Task: estimate the LDA result for AgInSnTe₄ [#82].
Answer: computed minimum direct energy gap 0.363 eV

Q: What does r2SCAN give for MgGa₂Te₃Se [#1]?
A: The mass per unit volume is 4.804 g cm⁻³, the mean nearest-neighbor separation is 2.546 Å, the a is 6.083 Å, the unit-cell edge length b is 6.155 Å, the unit-cell edge length c is 7.162 Å and the mean bond length between the Te site and its 3 nearest neighbours is 2.692 Å.

Task: estimate the PET-OMAD-S (machine-learned potential) result for ordered Mg₀.₅Zn₀.₅Cu [#225].
Answer: shear modulus (VRH average) 30.76 GPa, Young's modulus (Voigt–Reuss–Hill average) 83.14 GPa, elastic constant C11 102.8 GPa, elastic constant C12 88.26 GPa, elastic constant C44 71.32 GPa and ν_VRH 0.351

Q: What does r2SCAN give for Y₃Ga [#123]?
A: The density of states within about 0.2 eV of the Fermi energy is 1.044 states/eV per atom, the average band velocity magnitude at EF is 2.608 10⁵ m/s, the directionally averaged bare plasma frequency is 3.117 eV, the ab-plane unscreened plasma frequency is 3.122 eV, the c-axis Drude plasma frequency is 3.105 eV and the ρ0λ averaged over transport directions is 16.69 10⁻¹⁶ Ω m².

Q: What does r2SCAN give for ordered CsBeBr₀.₅Cl₂.₅ [#8]?
A: The volume is 29.6 A^3/atom.

Q: What does DD-PBE0 give for ordered NaBeAs₀.₅P₀.₅ [#74]?
A: The computed electronic band gap is 2.14 eV.

Q: What does r²SCANh give for TiSi₄C₅ [#82] (+2.4% (001) biaxial strain)?
A: The computed minimum direct energy gap is 2.961 eV.

Q: What does TPSSh give for NaIn₂GaI₄ [#10]?
A: The computed electronic band gap is 1.90 eV.

Q: What does r2SCAN give for Ba₃NbSn₂O₉ [#164]?
A: The volume is 14.6 A^3/atom.

Task: estimate the r²SCAN+SOC result for RhPt₂Sn₂ [#164].
Answer: density of states within about 0.2 eV of the Fermi energy 0.536 states/eV per atom

Task: estimate the r²SCANh result for ordered MgSe₀.₂₅Te₀.₇₅ [#6].
Answer: computed minimum direct energy gap 3.185 eV

Task: estimate the PBEsol result for TaMoGa [#107].
Answer: ρ0λ averaged over transport directions 22.26 10⁻¹⁶ Ω m², in-plane ρ0 × λ (⊥ c) 26.44 10⁻¹⁶ Ω m², ρ0 × λ (∥ c) 16.91 10⁻¹⁶ Ω m², ν_VRH 0.285, polycrystalline longitudinal sound velocity 5.315 km/s and aggregate shear-wave velocity VS 2.914 km/s

Q: What does HSE06+D3(BJ) give for V₃S₂ [#139] (remark: doubtful: this method may have relaxed the cell to another structure than the given one)?
A: The volume is 12.7 A^3/atom.

Q: What does PBEsol give for Li2Hg2PSb [R3m] (-1.5% uniaxial strain along [1-100])?
A: The lowest zone-center optical phonon frequency (negative if imaginary) is 29.26 cm⁻¹.

Task: estimate the optB88-vdW result for TaMo₂N₃ [#38].
Answer: volume 10.5 A^3/atom

Q: What does PBEsol give for Sc2HfIr2 [P-3m1] (+2.25% uniaxial strain along [11-20])?
A: The lowest zone-center optical phonon frequency (negative if imaginary) is 116.2 cm⁻¹.

Q: What does PBEsol give for FrNa₂AsS₄ [#121] (+2.25% (100) biaxial strain)?
A: The static relative permittivity is 7.7.

Q: What does PBEsol give for BaNiO₃ [#186] (+1.5% uniaxial strain parallel to [112̄0])?
A: The strain-induced change in total energy is 1.197 meV/atom and the uniaxial tensile stress (negative in compression) is 1.940 GPa.

Q: What does PET-OMat-S (machine-learned potential) give for YRuCu [#74]?
A: The volume is 17.2 A^3/atom.

Task: estimate the HSE06 result for Ag₃Tl₂BiO₆ [#12] (-0.8% (100) biaxial strain).
Answer: lowest zone-center optical phonon frequency (negative if imaginary) 21.58 cm⁻¹

Q: What does PET-OMat-S (machine-learned potential) give for BaMnSO [P21/m] (-1% biaxial strain in the (010) plane)?
A: The volume is 21.1 A^3/atom.

Q: What does PBEsol give for La₃O₄At [#123]?
A: The lowest zone-center optical phonon frequency (negative if imaginary) is 37.59 cm⁻¹, the direction-averaged optical dielectric constant is 5.187, the long-wavelength index of refraction (isotropic average) is 2.277 and the optical birefringence (extraordinary minus ordinary) is -0.197.

Task: estimate the r2SCAN result for SrMgHgN2 [I4mm].
Answer: harmonic mean of the directional hole effective masses 0.613 m0

Q: What does PET-MAD-S 1.6 (machine-learned potential) give for Al₆NP₅ [#156]?
A: The formation energy is -0.70 eV per atom.